Calculations on neutral V_Fe in Fe₂Pt intermetallic (space group Fd-3m) (cell size N_atoms = 24) with GGA-PBEsol yield a DOS near E_F (about ±0.4 eV) of 0.850 states/eV per atom, a spin polarization near E_F of -8.53 %, a net spin magnetization integrated over the cell of 40.05 Bohr magnetons and a maximum site-projected spin moment of 2.545 Bohr magnetons. Calculations on neutral V_Bi (next to 2 Bi and 10 In) in In₁₃Bi₃ intermetallic (space group Amm2) (cell size N_atoms = 32) with GGA-PBEsol yield a mean outward relaxation of the nearest neighbours around the defect of -0.115 angstrom and a largest displacement magnitude among host-lattice atoms of 0.231 angstrom. Calculations on neutral Ti_Hf (site 3 of 5) in ordered Hf₀.₆₂₅Ti₀.₃₇₅C (space group P1) (cell size N_atoms = 48) with r²SCAN yield a mean outward relaxation of the nearest neighbours around the defect of -0.043 angstrom and a largest displacement magnitude among host-lattice atoms of 0.045 angstrom. Calculations on Rb₂Cu₂Mn₂TeS₃ (space group C2) with r²SCAN (remark: not the ground state) yield a net magnetization of 1.00 μ_B/atom. Calculations on Hg substituting for Cd in Cd3Zn4Se7 (space group R3) (1 in 6) with r²SCAN yield an a-axis lattice constant of 10.96 angstrom, a lattice parameter c of 10.17 angstrom, a ⟨d⟩ from the doped site to its 4 NNs of 2.664 angstrom and a relative change in mean atomic volume of 0.150 %. With r²SCAN, we obtain for Ta substituting for Pd in kotulskite (PdTe) (space group P63/mmc) (1 in 16) a DOS near E_F (about ±0.4 eV) of 0.556 states/eV per atom. Calculations on MnFe₂CoPt₂ intermetallic (space group P4mm) with MACE-MPA-0 (machine-learned potential) yield an atomic volume of 13.1 Å³/atom. With rMS-RPBEl, we obtain for a (110)-oriented surface of Ca₅Mg intermetallic (space group P4/mmm) (11.1 Å thick layer) a work function φ of 2.74 eV. With r²SCAN, we obtain for a (001)-oriented surface of Cu₈Sn intermetallic (space group I4/mmm) (7.4 Å thick layer) (remark: doubtful: the k-mesh, or the interpolation on it, may be too coarse) a DOS near E_F (about ±0.2 eV) of 0.218 states/eV per atom. Calculations on Pd₂Au₄In₃ intermetallic (space group C2/c) with r²SCAN yield a DOS near E_F (about ±0.4 eV) of 0.284 states/eV per atom. Calculations on neutral Cᵢ in nickel indium bismuth antimonide (Ni₆In₂BiSb) (space group P-6m2) (30-atom supercell, elemental reference states) with r²SCAN+SOC (remark: doubtful: a reported test of magnetic order or of stability may not show what is said of it) yield an energy of formation of 0.46 eV. With DFT-LDA, we obtain for a (010)-oriented surface of FePt₃Ni₄ intermetallic (space group Immm) (5.6 Å thick layer) a DOS near E_F (about ±0.2 eV) of 1.583 states/eV per atom and a maximum site-projected spin moment of 3.274 Bohr magnetons. With r²SCAN, we obtain for N_O (site 1 of 9) in lanthanum lutetium scandium oxide (La₄LuScO₉) (space group Cm) (sublattice concentration 1/18) a net spin magnetization integrated over the cell of 1 Bohr magnetons and a maximum site-projected spin moment of 0.774 Bohr magnetons. Calculations on neutral Oᵢ in sodium rhodium sulfide (NaRhS₂) (space group R-3m) (cell size N_atoms = 28) with evGW0@PBEsol yield a calculated maximum gap around the Fermi energy of 1.830 eV and a calculated HOMO-LUMO gap of 1.830 eV. With rVV10, we obtain for neutral Al_Cr in V₃Cr₂Al₂ intermetallic (space group R-3m) (cell size N_atoms = 28) a DOS near E_F (about ±0.4 eV) of 0.942 states/eV per atom, a spin polarization near E_F of 2.26 %, a net spin magnetization integrated over the cell of 3.021 Bohr magnetons and a maximum site-projected spin moment of 0.811 Bohr magnetons. Calculations on ordered Zr₂Se₀.₅S₀.₅ (space group C2/m) with GGA-PBEsol (remark: doubtful: the average over energy may be far from the value at the Fermi level itself, and can even change the other way) yield a DOS near E_F (about ±0.4 eV) of 0.614 states/eV per atom. Calculations on the (110) surface of V4GaGe (space group P4/mmm) (8.9 Å film) with PET-OMat-S (machine-learned potential) yield a surface energy per unit area of 1.88 J m⁻². Calculations on SrCo₂GeN (space group Cmcm) with GGA-PBEsol yield an atomic volume of 14.0 Å³/atom. With GGA-PBEsol, we obtain for a (100)-oriented ordered Cd₀.₈Zn₀.₂S surface (space group Imm2) (4.0 Å thick layer) a surface energy per unit area of 0.36 J m⁻². Calculations on titanium chromium copper telluride (Ti₃CrCuTe₈) (space group R3m) with SevenNet-l3i5 (machine-learned potential) yield a formation enthalpy of -0.54 eV per atom. Calculations on a (111)-cut slab of Y₂FeGa₆ intermetallic (thickness: approx. 15 Å, indexing: ordered cell, substitution: In for outermost Ga) with SOGGA yield a calculated E_gap of 0.00 eV. Calculations on a (010)-oriented surface of Ba₃Ag₂Sn₂ intermetallic (space group C2/m) (9.9 Å thick layer) with HSE yield a DOS near E_F (about ±0.2 eV) of 0.478 states/eV per atom. With GGA-PBEsol, we obtain for Ni substituting for Fe (site 1 of 3) in W2Fe3Al2 (space group R3m) (1 in 12) a calculated HOMO-LUMO gap of 0.000 eV. With GGA-PBEsol, we obtain for a (010)-oriented surface of yttrium zirconium oxide (Y₂Zr₂O₇) (space group C2/m) (14.1 Å thick layer) a valence band maximum below the vacuum level of 5.74 eV. With RS-DDH, we obtain for a neutral Ag vacancy in Cs2AgAs (space group Cmcm) (32-atom cell) a net spin magnetization integrated over the cell of 1 Bohr magnetons and a maximum site-projected spin moment of 0.199 Bohr magnetons. With BEEF-vdW, we obtain for a (110)-oriented surface of MgCoZn₁₂ intermetallic (space group C2/m) (11.7 Å thick layer) a work function φ of 4.49 eV. With GGA-PBEsol, we obtain for a neutral O vacancy in Ba2YbBiO6 (space group R-3) (30-atom cell) a DOS near E_F (about ±0.4 eV) of 1.710 states/eV per atom. Calculations on a (110)-oriented surface of Sr₈RhAu₂ intermetallic (space group C2/m) (7.6 Å thick layer) with rev-vdW-DF2 (remark: doubtful: it includes the strain energy of another functional's geometry) yield a surface energy per unit area of 0.50 J m⁻². Calculations on Ba2SrCa (space group F-43m) with PET-MAD-S 1.6 (machine-learned potential) yield a Hill shear modulus of 5.07 GPa, a Hill-averaged Young's modulus of 13.13 GPa, a single-crystal elastic constant C11 of 12.24 GPa, a single-crystal elastic constant C12 of 9.89 GPa, a single-crystal elastic constant C44 of 11.85 GPa and an isotropic Poisson ratio (VRH) of 0.295. Calculations on a (10-10)-oriented surface of lithium rhodium selenide (LiRhSe₂) (space group P-3m1) (13.0 Å thick layer) with HSE yield a calculated E_gap of 1.01 eV. With M05, we obtain for V₂Se₃SN₆Cl₄ (space group P1) a calculated E_gap of 2.27 eV. With PBEsol+DMFT, we obtain for Pd2CuAl (space group I4/mmm) a maximum long-time d-shell magnetic moment in the paramagnetic phase of 0.000 Bohr magnetons and a max. instantaneous d moment of 0.669 Bohr magnetons.